bare TiN(100), surface Ti atom (bonded to 5 N, and to N of the adsorbate; 0.1 Å below the adsorbate-free surface's top heavy atom) beside intact adsorbed HNEtMe, coverage 0.86 per nm² / r²SCAN on r²SCAN+rVV10 geometries / Bader charge of Ti (ground state) 1.86 e / Bader charge of Ti (with the core hole, counting its charge) 1.48 e